DFT results

- tetragonal (P42/nmc) phase of Hf0.5Zr0.5O2 doped with Gd on 6.25% of cation sites, with 1.56% of the O sites vacant for charge compensation, epitaxially strained to the (001) plane of the polar phase at -2% biaxial strain, in its own lowest-energy orientation, single Hf15Zr15Gd2O63 SQS: r2SCAN+rVV10 effective coordination number around O 3.4, average first-shell bond length of O 2.145 Å
- tetragonal (P42/nmc) HfO2 with La on 6.25% of the cation sites, Gd on 6.25% of the cation sites and compensating vacancies on 3.12% of the O sites, stress-free, one quasi-random Hf28La2Gd2O62 cell: r2SCAN+rVV10 (remark: the tetragonal cell is distorted, and is tetragonal only on average) effective coordination number around O 3.4, average first-shell bond length of O 2.153 Å